Q: What does r2SCAN+rVV10//rev-vdW-DF2 give for gaseous ZnC7H15NS2 in the saturated vapor over solid Zn2(S2CNEt2)2(Et)2 (P21/c phase, molecular solid, 2 formula units in each primitive cell) (remark: the same calculation in rev-vdW-DF2 missed its lab check on differences between like compounds; melting and decomposition are ignored)?
A: The mole fraction in the saturated vapor at a total pressure of 1 Torr is 1.

Q: What does r2SCAN+rVV10//rev-vdW-DF2 give for gaseous Nb4Cl16F4 in the saturated vapor over solid Nb4Cl16F4 (molecular crystal, space group P-1, 1 formula unit per primitive cell) (remark: the same calculation in rev-vdW-DF2 missed its lab check on differences between like compounds; melting and decomposition are ignored)?
A: The mole fraction in the saturated vapor at a total pressure of 1 Torr is 1.8e-06.

Task: estimate the r2SCAN+rVV10//rev-vdW-DF2 result for gaseous Mg2(dmamp)2(acac)2 in the saturated vapor over solid Mg2(dmamp)2(acac)2 (molecular solid crystallizing in P-1, primitive cell containing 1 formula unit) (remark: the same calculation in rev-vdW-DF2 missed its lab check on differences between like compounds; melting and decomposition are ignored).
Answer: mole fraction in the saturated vapor at a total pressure of 1 Torr 1

Q: What does r2SCAN-D4//rev-vdW-DF2 give for gaseous Hf2I8 in the saturated vapor over solid HfI4 (chain structure, C2/c, Z = 4 (primitive cell)) (remark: the same calculation in rev-vdW-DF2 missed its lab check on differences between like compounds; melting and decomposition are ignored; the crystal's vibrations may need more k-points)?
A: The mole fraction in the saturated vapor at a total pressure of 1 Torr is 1.9e-09.

Task: estimate the rev-vdW-DF2 result for gaseous Nb2Cl10 in the saturated vapor over solid Nb2Cl10 (P21/c phase, molecular solid, 2 formula units in each primitive cell) (remark: this method missed its lab check on differences between like compounds; melting and decomposition are ignored; this functional's sublimation energies depend on the pseudopotentials).
Answer: mole fraction in the saturated vapor at a total pressure of 1 Torr 2e-05

Q: What does r2SCAN+rVV10//rev-vdW-DF2 give for gaseous Zr2(acac)2(OiPr)6 in the saturated vapor over solid Zr2(acac)2(OiPr)6 (molecular solid crystallizing in P-1, primitive cell containing 1 formula unit) (remark: the same calculation in rev-vdW-DF2 missed its lab check on differences between like compounds; melting and decomposition are ignored; the volume may be wrong, to judge by measurements)?
A: The mole fraction in the saturated vapor at a total pressure of 1 Torr is 1.

Q: What does PBE0-D4//rev-vdW-DF2 give for gaseous V2F6O2 in the saturated vapor over solid VOF3 (P21/c, layered, Z(primitive) = 4) (remark: the same calculation in rev-vdW-DF2 missed its lab check on differences between like compounds; melting and decomposition are ignored; the volume may be wrong, to judge by measurements)?
A: The mole fraction in the saturated vapor at a total pressure of 1 Torr is 1.9e-10.

Q: What does rev-vdW-DF2 give for gaseous Cd2I4 in the saturated vapor over solid CdI2 (layered structure, space group P-3m1, 1 formula unit per primitive cell) (remark: this method missed its lab check on differences between like compounds; melting and decomposition are ignored; this functional's sublimation energies depend on the pseudopotentials)?
A: The mole fraction in the saturated vapor at a total pressure of 1 Torr is 0.0050.

Q: What does rev-vdW-DF2 give for gaseous LiC4H9O in the saturated vapor over solid Li8(OtBu)8 (molecular crystal, space group I-4, 1 formula unit per primitive cell) (remark: this method missed its lab check on differences between like compounds; melting and decomposition are ignored; this method overstates metal-organics' vapor pressures, on average over tenfold; the crystal's structure is less sure, from a coarse mesh; this functional's sublimation energies depend on the pseudopotentials)?
A: The mole fraction in the saturated vapor at a total pressure of 1 Torr is 2.2e-08.

Task: estimate the r2SCAN-D4//rev-vdW-DF2 result for gaseous OsC8F6HN2O3 in the saturated vapor over solid Os2(C5HF6N2)2(CO)6 (C5HF6N2 has SMILES FC(F)(F)c1cc(C(F)(F)F)[n-]n1) (molecular crystal, space group P-421m, 2 formula units per primitive cell) (remark: the same calculation in rev-vdW-DF2 missed its lab check on differences between like compounds; melting and decomposition are ignored; this method overstates metal-organics' vapor pressures, on average over tenfold).
Answer: mole fraction in the saturated vapor at a total pressure of 1 Torr 5.3e-23

Q: What does r2SCAN-D4//rev-vdW-DF2 give for gaseous AlC8ClH19N in the saturated vapor over solid Al2(NEt2)2(tBu)2Cl2 (1-formula-unit primitive cell of a hypothetical P-1 molecular crystal, packed as in the analogous Ga compound) (remark: the same calculation in rev-vdW-DF2 missed its lab check on differences between like compounds; melting and decomposition are ignored; this method overstates metal-organics' vapor pressures, on average over tenfold)?
A: The mole fraction in the saturated vapor at a total pressure of 1 Torr is 1e-07.

Q: What does r2SCAN+rVV10//rev-vdW-DF2 give for gaseous Zr2(NMe2)8 in the saturated vapor over solid Zr2(NMe2)8 (hypothetical molecular crystal isostructural with its hafnium counterpart, space group C2/c, 2 formula units per primitive cell) (remark: the same calculation in rev-vdW-DF2 missed its lab check on differences between like compounds; melting and decomposition are ignored; a very soft mode may overstate the entropy and pressure)?
A: The mole fraction in the saturated vapor at a total pressure of 1 Torr is 7.4e-09.

Q: What does PBE0-D4//rev-vdW-DF2 give for gaseous Ga2(C4H7O3)2(Me)4 in the saturated vapor over solid Ga2(C4H7O3)2(Me)4 (C4H7O3 has SMILES COC(=O)C(C)[O-]) (P21/c phase, molecular solid, 2 formula units in each primitive cell) (remark: the same calculation in rev-vdW-DF2 missed its lab check on differences between like compounds; melting and decomposition are ignored; this method overstates metal-organics' vapor pressures, on average over tenfold)?
A: The mole fraction in the saturated vapor at a total pressure of 1 Torr is 0.96.

Task: estimate the rev-vdW-DF2 result for gaseous W2Cl10 in the saturated vapor over solid W2Cl10 (molecular crystal, space group P-1, 1 formula unit per primitive cell, hypothetical packing copied from the Mo analogue) (remark: this method missed its lab check on differences between like compounds; melting and decomposition are ignored; the crystal's vibrations may need more k-points; the crystal's electronic state is unsure; this functional's sublimation energies depend on the pseudopotentials).
Answer: mole fraction in the saturated vapor at a total pressure of 1 Torr 0.00051

Q: What does r2SCAN-D4//rev-vdW-DF2 give for gaseous InC4H12Sb in the saturated vapor over solid In3(C2H6Sb)3(Me)6 (C2H6Sb has SMILES [CH3][Sb-][CH3]) (molecular crystal, space group P21/c, 4 formula units per primitive cell) (remark: the same calculation in rev-vdW-DF2 missed its lab check on differences between like compounds; melting and decomposition are ignored; this method overstates metal-organics' vapor pressures, on average over tenfold; a very soft mode may overstate the entropy and pressure)?
A: The mole fraction in the saturated vapor at a total pressure of 1 Torr is 8.4e-05.

Task: estimate the PBE0-D4//rev-vdW-DF2 result for gaseous Al2(dmae)2(Me)4 in the saturated vapor over solid Al2(dmae)2(Me)4 (molecular crystal, space group Pccn, 4 formula units per primitive cell, hypothetical packing copied from the In analogue) (remark: the same calculation in rev-vdW-DF2 missed its lab check on differences between like compounds; melting and decomposition are ignored; this method overstates metal-organics' vapor pressures, on average over tenfold).
Answer: mole fraction in the saturated vapor at a total pressure of 1 Torr 1

Task: estimate the r2SCAN-D4//rev-vdW-DF2 result for gaseous ZrC20H40O5 in the saturated vapor over solid Zr2(thd)2(OiPr)6 (molecular crystal, space group P-1, 1 formula unit per primitive cell, an ordered model of a disordered crystal) (remark: the same calculation in rev-vdW-DF2 missed its lab check on differences between like compounds; melting and decomposition are ignored; this method overstates metal-organics' vapor pressures, on average over tenfold; a very soft mode may overstate the entropy and pressure).
Answer: mole fraction in the saturated vapor at a total pressure of 1 Torr 0.22

Task: estimate the rev-vdW-DF2 result for gaseous ZnC11H27N3O in the saturated vapor over solid Zn2(C10H24N3O)2(Me)2 (C10H24N3O has SMILES CN(C)CC([O-])(CN(C)C)CN(C)C) (molecular crystal, space group P21/c, 2 formula units per primitive cell) (remark: this method missed its lab check on differences between like compounds; melting and decomposition are ignored; this method overstates metal-organics' vapor pressures, on average over tenfold; this functional's sublimation energies depend on the pseudopotentials).
Answer: mole fraction in the saturated vapor at a total pressure of 1 Torr 0.89

Task: estimate the r2SCAN+rVV10//rev-vdW-DF2 result for gaseous ZnC7H16O in the saturated vapor over solid Zn4(OCH2tBu)4(Et)4 (P42/n phase, molecular solid, 2 formula units in each primitive cell) (remark: the same calculation in rev-vdW-DF2 missed its lab check on differences between like compounds; melting and decomposition are ignored; a very soft mode may overstate the entropy and pressure).
Answer: mole fraction in the saturated vapor at a total pressure of 1 Torr 0.29

Task: estimate the rev-vdW-DF2 result for gaseous GaC4H12NO in the saturated vapor over solid Ga2(C2H6NO)2(Me)4 (C2H6NO has SMILES CN(C)[O-]) (P21/c phase, molecular solid, 2 formula units in each primitive cell) (remark: this method missed its lab check on differences between like compounds; melting and decomposition are ignored; this method overstates metal-organics' vapor pressures, on average over tenfold; this functional's sublimation energies depend on the pseudopotentials).
Answer: mole fraction in the saturated vapor at a total pressure of 1 Torr 0.00070

Q: What does r2SCAN+rVV10//rev-vdW-DF2 give for gaseous AlC8H18NO in the saturated vapor over solid Al2(C6H12NO)2(Me)4 (C6H12NO has SMILES CC([O-])=NC(C)(C)C) (molecular crystal, space group C2) (remark: the same calculation in rev-vdW-DF2 missed its lab check on differences between like compounds; melting and decomposition are ignored)?
A: The mole fraction in the saturated vapor at a total pressure of 1 Torr is 0.99.

Task: estimate the r2SCAN-D4//rev-vdW-DF2 result for gaseous Hf2Cl8 in the saturated vapor over solid HfCl4 (chain structure, P2/c, Z = 2 (primitive cell)) (remark: the same calculation in rev-vdW-DF2 missed its lab check on differences between like compounds; melting and decomposition are ignored).
Answer: mole fraction in the saturated vapor at a total pressure of 1 Torr 9.5e-06

Q: What does r2SCAN-D4//rev-vdW-DF2 give for gaseous Ir4F20 in the saturated vapor over solid Ir4F20 (hypothetical molecular crystal isostructural with its rhodium counterpart, space group P21/c, 2 formula units per primitive cell) (remark: the same calculation in rev-vdW-DF2 missed its lab check on differences between like compounds; melting and decomposition are ignored; the crystal's vibrations may need more k-points)?
A: The mole fraction in the saturated vapor at a total pressure of 1 Torr is 1.

Task: estimate the rev-vdW-DF2 result for gaseous Cu2(C7H12N3)2 in the saturated vapor over solid Cu2(C7H12N3)2 (C7H12N3 has SMILES C1CN=C2[N-]CCCN2C1) (P21/c phase, molecular solid, 2 formula units in each primitive cell) (remark: this method missed its lab check on differences between like compounds; melting and decomposition are ignored; this method overstates metal-organics' vapor pressures, on average over tenfold; a very soft mode may overstate the entropy and pressure; this functional's sublimation energies depend on the pseudopotentials).
Answer: mole fraction in the saturated vapor at a total pressure of 1 Torr 1

Task: estimate the r2SCAN+rVV10//rev-vdW-DF2 result for gaseous ZnCl2 in the saturated vapor over solid ZnCl2 (framework structure, space group Pna21, 4 formula units per primitive cell) (remark: the same calculation in rev-vdW-DF2 missed its lab check on differences between like compounds; melting and decomposition are ignored).
Answer: mole fraction in the saturated vapor at a total pressure of 1 Torr 0.98

Task: estimate the rev-vdW-DF2 result for gaseous NbI5 in the saturated vapor over solid Nb2I10 (molecular solid crystallizing in P-1, primitive cell containing 1 formula unit) (remark: this method missed its lab check on differences between like compounds; melting and decomposition are ignored; the crystal's vibrations may need more k-points; this functional's sublimation energies depend on the pseudopotentials).
Answer: mole fraction in the saturated vapor at a total pressure of 1 Torr 1

Q: What does PBE0-D4//rev-vdW-DF2 give for gaseous HfC8H24N4 in the saturated vapor over solid Hf2(NMe2)8 (C2/c phase, molecular solid, 2 formula units in each primitive cell) (remark: the same calculation in rev-vdW-DF2 missed its lab check on differences between like compounds; melting and decomposition are ignored; this method overstates metal-organics' vapor pressures, on average over tenfold; a very soft mode may overstate the entropy and pressure)?
A: The mole fraction in the saturated vapor at a total pressure of 1 Torr is 1.

Task: estimate the r2SCAN+rVV10//rev-vdW-DF2 result for gaseous Mo2Cl10 in the saturated vapor over solid Mo2Cl10 (molecular crystal, space group P-1, 1 formula unit per primitive cell) (remark: the same calculation in rev-vdW-DF2 missed its lab check on differences between like compounds; melting and decomposition are ignored; the crystal has an imaginary mode; the crystal's vibrations may need more k-points; the crystal's electronic state is unsure).
Answer: mole fraction in the saturated vapor at a total pressure of 1 Torr 5.8e-05

Task: estimate the r2SCAN+rVV10//rev-vdW-DF2 result for gaseous ZnC9H21NO in the saturated vapor over solid Zn2(C7H16NO)2(Et)2 (C7H16NO has SMILES CN(C)CCC(C)(C)[O-]) (P21/c phase, molecular solid, 2 formula units in each primitive cell) (remark: the same calculation in rev-vdW-DF2 missed its lab check on differences between like compounds; melting and decomposition are ignored).
Answer: mole fraction in the saturated vapor at a total pressure of 1 Torr 4.4e-05

Task: estimate the r2SCAN-D4//rev-vdW-DF2 result for gaseous Nb2Cl6O2 in the saturated vapor over solid NbOCl3 (chain structure, space group P-421m, 4 formula units per primitive cell) (remark: the same calculation in rev-vdW-DF2 missed its lab check on differences between like compounds; melting and decomposition are ignored; the crystal's vibrations may need more k-points).
Answer: mole fraction in the saturated vapor at a total pressure of 1 Torr 9.2e-05

Task: estimate the r2SCAN+rVV10//rev-vdW-DF2 result for gaseous SnC3ClH7O in the saturated vapor over solid Sn2(OiPr)2Cl2 (P21/c phase, molecular solid, 2 formula units in each primitive cell) (remark: the same calculation in rev-vdW-DF2 missed its lab check on differences between like compounds; melting and decomposition are ignored; the molecule's bonding changes as it leaves the crystal).
Answer: mole fraction in the saturated vapor at a total pressure of 1 Torr 0.00011

Task: estimate the rev-vdW-DF2 result for gaseous AlC6H13O3 in the saturated vapor over solid Al2(C4H7O3)2(Me)4 (C4H7O3 has SMILES COC(=O)C(C)[O-]) (hypothetical molecular crystal isostructural with its gallium counterpart, space group P21/c, 2 formula units per primitive cell) (remark: this method missed its lab check on differences between like compounds; melting and decomposition are ignored; this method overstates metal-organics' vapor pressures, on average over tenfold; this functional's sublimation energies depend on the pseudopotentials).
Answer: mole fraction in the saturated vapor at a total pressure of 1 Torr 0.074